Simulation summary

compound  case  theory  remark  result
amorphous indium gallium zinc oxide with an atomic ratio of In:Ga:Zn = 1:2:1  O atom (neighbours Ga at 1.83 Å (which has 4 O), Ga at 1.86 Å (4 O), Zn at 2.02 Å (4 O)), quenched sample no. 6, free of defects, convolved with a 1 eV broadening function, energies calibrated on the observed peak of ZnO  r2SCAN with half a core hole  not checked against measurements; a learned potential made the glass  O K-edge absorption cross section at the 1st of 3 peaks 0.99 Mb; absolute height of the 2nd of 3 peaks in the oxygen K-edge absorption spectrum 1.19 Mb; O K-edge absorption cross section at the 3rd of 3 peaks 0.45 Mb
amorphous InGaZnO4 (cooled at 270 K/ps)  O atom (neighbours Zn at 2.00 Å (which has 4 O), In at 2.10 Å (6 O), In at 2.22 Å (6 O), In at 2.22 Å (6 O)), defect-free, quenched sample 6, 1 eV broadening, energy scale calibrated to ZnO's measured peak  r2SCAN with half a core hole  not checked against measurements; a learned potential made the glass  O K-edge absorption cross section at the 1st of 2 peaks 1.41 Mb; absolute height of the 2nd of 2 peaks in the oxygen K-edge absorption spectrum 0.97 Mb
a-InGaO (In:Ga = 1:1)  O atom (of a hydroxyl; neighbours Ga at 1.90 Å (which has 5 O), In at 2.08 Å (5 O); H at 0.966 Å; 0.97 Å from the defect) at interstitial H (charge +1; as a hydroxyl; nearest metals In at 2.5 Å, Ga at 2.5 Å, Ga at 2.7 Å, Ga at 3.1 Å and Ga at 3.1 Å), broadened by 1 eV, energy scale aligned to the experimental peak of ZnO  r2SCAN with a full core hole  not checked against measurements; a learned potential made the glass; includes a lasting rearrangement of the glass  O K-edge absorption cross section at the 1st of 2 peaks 1.39 Mb; absolute height of the 2nd of 2 peaks in the oxygen K-edge absorption spectrum 0.56 Mb
amorphous In-Ga oxide (In:Ga = 1:5)  O atom (neighbours Ga at 1.87 Å (which has 5 O), Ga at 1.88 Å (4 O), Ga at 1.96 Å (4 O); 2.87 Å from the defect) at an O vacancy (charge +2; the missing O was bonded to 2 In and 2 Ga; nearest metals Ga at 2.0 Å, In at 2.4 Å, In at 3.0 Å, Ga at 3.1 Å and In at 3.3 Å), 1 eV broadening, energy scale calibrated to ZnO's measured peak  LAK with a full core hole on r2SCAN geometries  not checked against measurements; a learned potential made the glass; includes a lasting rearrangement of the glass  O K-edge absorption cross section at the 1st of 4 peaks 0.85 Mb; absolute height of the 2nd of 4 peaks in the oxygen K-edge absorption spectrum 0.88 Mb; O K-edge absorption cross section at the 3rd of 4 peaks 1.00 Mb; O K-edge XAS peak cross-section (peak 4 of 4) 0.58 Mb
a-InZnO (In:Zn = 5:1)  O atom (neighbours In at 2.06 Å (which has 6 O), In at 2.07 Å (6 O), In at 2.20 Å (6 O)), quenched sample no. 3, free of defects, convolved with a 1 eV broadening function, energies calibrated on the observed peak of ZnO  r2SCAN with half a core hole  not checked against measurements; a learned potential made the glass  O K-edge absorption cross section at the 1st of 2 peaks 1.07 Mb; absolute height of the 2nd of 2 peaks in the oxygen K-edge absorption spectrum 0.87 Mb
amorphous indium gallium zinc oxide with an atomic ratio of In:Ga:Zn = 1:3:2  O atom (neighbours Ga at 1.83 Å (which has 4 O), Zn at 1.97 Å (4 O), In at 2.08 Å (4 O)), quenched sample no. 7, free of defects, convolved with a 1 eV broadening function, energies calibrated on the observed peak of ZnO  r2SCAN with half a core hole  not checked against measurements; a learned potential made the glass  O K-edge absorption cross section at the 1st of 3 peaks 0.68 Mb; absolute height of the 2nd of 3 peaks in the oxygen K-edge absorption spectrum 1.40 Mb; O K-edge absorption cross section at the 3rd of 3 peaks 0.46 Mb
amorphous-phase Ga₂O₃  O atom (of a hydroxyl; neighbours Ga at 1.88 Å (which has 4 O), Ga at 1.94 Å (5 O); H at 0.976 Å; 0.98 Å from the defect) at interstitial H (charge +1; as a hydroxyl; nearest metals Ga at 2.5 Å, Ga at 2.5 Å, Ga at 2.8 Å, Ga at 2.9 Å and Ga at 3.2 Å), broadened by 1 eV, energy scale aligned to the experimental peak of ZnO  r2SCAN with half a core hole  not checked against measurements; a learned potential made the glass; includes a lasting rearrangement of the glass  O K-edge absorption cross section at the 1st of 3 peaks 0.84 Mb; absolute height of the 2nd of 3 peaks in the oxygen K-edge absorption spectrum 1.53 Mb; O K-edge absorption cross section at the 3rd of 3 peaks 0.68 Mb
a-InZnO (In:Zn = 2:1)  O atom (neighbours In at 2.09 Å (which has 4 O), In at 2.17 Å (6 O), In at 2.24 Å (6 O), In at 2.31 Å (6 O)), quenched sample no. 1, free of defects, convolved with a 1 eV broadening function, energies calibrated on the observed peak of ZnO  r2SCAN with half a core hole  not checked against measurements; a learned potential made the glass  O K-edge absorption cross section at the 1st of 2 peaks 0.95 Mb; absolute height of the 2nd of 2 peaks in the oxygen K-edge absorption spectrum 1.08 Mb
amorphous In-Ga-Zn oxide (In:Ga:Zn = 3:2:1)  O atom (of a hydroxyl; neighbours Ga at 1.92 Å (which has 4 O), In at 2.17 Å (6 O), In at 2.46 Å (6 O); H at 0.998 Å; 1.0 Å from the defect) at interstitial H (charge +1; as a hydroxyl; nearest metals Ga at 2.5 Å, In at 2.6 Å, Ga at 2.6 Å, In at 2.7 Å and In at 2.8 Å), 1 eV broadening, energy scale calibrated to ZnO's measured peak  r2SCAN with a full core hole  not checked against measurements; a learned potential made the glass  peak photoabsorption cross section in the single-peaked O K-edge spectrum 1.56 Mb
a-InGaO (In:Ga = 2:1)  O atom (neighbours Ga at 1.87 Å (which has 5 O), In at 2.07 Å (6 O), In at 2.07 Å (5 O)), quenched sample no. 8, free of defects, convolved with a 1 eV broadening function, energies calibrated on the observed peak of ZnO  r2SCAN with a full core hole  not checked against measurements; a learned potential made the glass  O K-edge absorption cross section at the 1st of 3 peaks 1.09 Mb; absolute height of the 2nd of 3 peaks in the oxygen K-edge absorption spectrum 0.57 Mb; O K-edge absorption cross section at the 3rd of 3 peaks 0.49 Mb
amorphous indium gallium zinc oxide with an atomic ratio of In:Ga:Zn = 2:1:3  O atom (neighbours Ga at 1.84 Å (which has 4 O), Zn at 2.03 Å (4 O), In at 2.17 Å (6 O), In at 2.20 Å (6 O)), quenched sample no. 3, free of defects, convolved with a 1 eV broadening function, energies calibrated on the observed peak of ZnO  r2SCAN with a full core hole  not checked against measurements; a learned potential made the glass  O K-edge absorption cross section at the 1st of 4 peaks 1.08 Mb; absolute height of the 2nd of 4 peaks in the oxygen K-edge absorption spectrum 1.01 Mb; O K-edge absorption cross section at the 3rd of 4 peaks 0.72 Mb; O K-edge XAS peak cross-section (peak 4 of 4) 0.39 Mb
a-GaZnO (Ga:Zn = 1:2)  O atom (neighbours Zn at 1.91 Å (which has 4 O), Zn at 1.93 Å (4 O), Zn at 2.02 Å (4 O), Zn at 2.03 Å (4 O)), quenched sample no. 7, free of defects, convolved with a 1 eV broadening function, energies calibrated on the observed peak of ZnO  LAK with a full core hole on r2SCAN geometries  not checked against measurements; a learned potential made the glass  O K-edge absorption cross section at the 1st of 2 peaks 1.23 Mb; absolute height of the 2nd of 2 peaks in the oxygen K-edge absorption spectrum 0.34 Mb
a-GaZnO (Ga:Zn = 5:1)  O atom (neighbours Ga at 1.88 Å (which has 4 O), Ga at 1.98 Å (4 O), Zn at 2.00 Å (4 O)), quenched sample no. 8, free of defects, convolved with a 1 eV broadening function, energies calibrated on the observed peak of ZnO  LAK with a full core hole on r2SCAN geometries  not checked against measurements; a learned potential made the glass  O K-edge absorption cross section at the 1st of 3 peaks 1.28 Mb; absolute height of the 2nd of 3 peaks in the oxygen K-edge absorption spectrum 0.64 Mb; O K-edge absorption cross section at the 3rd of 3 peaks 0.53 Mb
amorphous-phase In₂O₃  O atom (neighbours In at 2.05 Å (which has 5 O), In at 2.07 Å (5 O), In at 2.09 Å (6 O)), quenched sample no. 6, free of defects, convolved with a 1 eV broadening function, energies calibrated on the observed peak of ZnO  LAK with a full core hole on r2SCAN geometries  not checked against measurements; a learned potential made the glass  O K-edge absorption cross section at the 1st of 3 peaks 0.97 Mb; absolute height of the 2nd of 3 peaks in the oxygen K-edge absorption spectrum 0.71 Mb; O K-edge absorption cross section at the 3rd of 3 peaks 0.40 Mb
amorphous In-Zn oxide (In:Zn = 1:2)  O atom (of a hydroxyl; neighbours Zn at 2.07 Å (which has 4 O), In at 2.16 Å (5 O), In at 2.20 Å (6 O); H at 0.966 Å; 0.97 Å from the defect) at interstitial H (charge +1; as a hydroxyl; nearest metals Zn at 2.5 Å, Zn at 2.6 Å, In at 2.6 Å, In at 2.6 Å and Zn at 2.8 Å), 1 eV broadening, energy scale calibrated to ZnO's measured peak  r2SCAN with half a core hole  not checked against measurements; a learned potential made the glass  O K-edge absorption cross section at the 1st of 2 peaks 1.12 Mb; absolute height of the 2nd of 2 peaks in the oxygen K-edge absorption spectrum 1.13 Mb
a-GaZnO (Ga:Zn = 2:1)  O atom (neighbours Zn at 1.86 Å (which has 3 O), Ga at 1.90 Å (4 O), Ga at 1.90 Å (4 O); 3.92 Å from the defect) at an O vacancy (charge +2; the missing O was bonded to 2 Ga and 1 Zn; nearest metals Ga at 2.0 Å, Ga at 2.3 Å, Zn at 2.5 Å, Ga at 3.1 Å and Ga at 3.4 Å), broadened by 1 eV, energy scale aligned to the experimental peak of ZnO  r2SCAN with a full core hole  not checked against measurements; a learned potential made the glass; includes a lasting rearrangement of the glass  peak photoabsorption cross section in the single-peaked O K-edge spectrum 1.30 Mb
amorphous In-Zn oxide (In:Zn = 1:1)  O atom (neighbours Zn at 1.84 Å (which has 4 O), Zn at 1.90 Å (4 O), In at 2.09 Å (5 O)), defect-free, quenched sample 5, 1 eV broadening, energy scale calibrated to ZnO's measured peak  LAK with a full core hole on r2SCAN geometries  not checked against measurements; a learned potential made the glass  O K-edge absorption cross section at the 1st of 4 peaks 0.76 Mb; absolute height of the 2nd of 4 peaks in the oxygen K-edge absorption spectrum 0.81 Mb; O K-edge absorption cross section at the 3rd of 4 peaks 0.54 Mb; O K-edge XAS peak cross-section (peak 4 of 4) 0.32 Mb
amorphous Ga-Zn oxide (Ga:Zn = 1:5)  O atom (neighbours Ga at 1.84 Å (which has 3 O), Zn at 1.98 Å (4 O), Zn at 2.01 Å (4 O), Zn at 2.26 Å (5 O); 2.86 Å from the defect) at an O vacancy (charge 0; the missing O was bonded to 2 Ga and 1 Zn; nearest metals Ga at 1.4 Å, Ga at 1.6 Å, Zn at 1.7 Å, Zn at 3.3 Å and Zn at 3.4 Å), 1 eV broadening, energy scale calibrated to ZnO's measured peak  r2SCAN with half a core hole  not checked against measurements; a learned potential made the glass  O K-edge absorption cross section at the 1st of 3 peaks 0.92 Mb; absolute height of the 2nd of 3 peaks in the oxygen K-edge absorption spectrum 1.40 Mb; O K-edge absorption cross section at the 3rd of 3 peaks 0.42 Mb
amorphous In-Ga-Zn oxide (In:Ga:Zn = 1:1:2)  O atom (neighbours Ga at 1.96 Å (which has 5 O), Zn at 2.08 Å (5 O), In at 2.15 Å (6 O), In at 2.18 Å (5 O)), defect-free, quenched sample 7, 1 eV broadening, energy scale calibrated to ZnO's measured peak  LAK with a full core hole on r2SCAN geometries  not checked against measurements; a learned potential made the glass  O K-edge absorption cross section at the 1st of 2 peaks 0.96 Mb; absolute height of the 2nd of 2 peaks in the oxygen K-edge absorption spectrum 0.80 Mb
a-GaZnO (Ga:Zn = 1:1)  O atom (neighbours Ga at 1.86 Å (which has 4 O), Ga at 1.88 Å (4 O), Ga at 1.99 Å (5 O)), quenched sample no. 6, free of defects, convolved with a 1 eV broadening function, energies calibrated on the observed peak of ZnO  r2SCAN with half a core hole  not checked against measurements; a learned potential made the glass  peak photoabsorption cross section in the single-peaked O K-edge spectrum 1.51 Mb
amorphous indium gallium zinc oxide with an atomic ratio of In:Ga:Zn = 1:4:1  O atom (neighbours Ga at 1.82 Å (which has 4 O), Ga at 1.85 Å (4 O), Zn at 2.02 Å (5 O)), quenched sample no. 6, free of defects, convolved with a 1 eV broadening function, energies calibrated on the observed peak of ZnO  LAK with a full core hole on r2SCAN geometries  not checked against measurements; a learned potential made the glass  O K-edge absorption cross section at the 1st of 2 peaks 0.89 Mb; absolute height of the 2nd of 2 peaks in the oxygen K-edge absorption spectrum 0.97 Mb
amorphous indium gallium zinc oxide with an atomic ratio of In:Ga:Zn = 10:1:1  O atom (neighbours Ga at 1.85 Å (which has 5 O), In at 2.08 Å (5 O), In at 2.11 Å (5 O)), quenched sample no. 7, free of defects, convolved with a 1 eV broadening function, energies calibrated on the observed peak of ZnO  r2SCAN with a full core hole  not checked against measurements; a learned potential made the glass  O K-edge absorption cross section at the 1st of 2 peaks 1.08 Mb; absolute height of the 2nd of 2 peaks in the oxygen K-edge absorption spectrum 0.87 Mb
amorphous In-Ga-Zn oxide (In:Ga:Zn = 2:3:1)  O atom (of a hydroxyl; neighbours Ga at 1.91 Å (which has 5 O), In at 2.16 Å (6 O); H at 0.979 Å; 0.98 Å from the defect) at interstitial H (charge +1; as a hydroxyl; nearest metals Ga at 2.4 Å, Ga at 2.7 Å, In at 2.7 Å, Zn at 2.8 Å and Ga at 2.9 Å), 1 eV broadening, energy scale calibrated to ZnO's measured peak  r2SCAN with a full core hole  not checked against measurements; a learned potential made the glass  O K-edge absorption cross section at the 1st of 3 peaks 1.25 Mb; absolute height of the 2nd of 3 peaks in the oxygen K-edge absorption spectrum 1.05 Mb; O K-edge absorption cross section at the 3rd of 3 peaks 0.50 Mb
a-InZnO (In:Zn = 1:5)  O atom (of a hydroxyl; neighbours Zn at 1.99 Å (which has 4 O), Zn at 2.07 Å (4 O), In at 2.17 Å (5 O); H at 1.022 Å; 1.02 Å from the defect) at interstitial H (charge +1; as a hydroxyl; nearest metals Zn at 2.4 Å, Zn at 2.5 Å, Zn at 2.5 Å, Zn at 2.6 Å and In at 2.7 Å), broadened by 1 eV, energy scale aligned to the experimental peak of ZnO  r2SCAN with half a core hole  not checked against measurements; a learned potential made the glass  O K-edge absorption cross section at the 1st of 3 peaks 0.82 Mb; absolute height of the 2nd of 3 peaks in the oxygen K-edge absorption spectrum 1.30 Mb; O K-edge absorption cross section at the 3rd of 3 peaks 0.68 Mb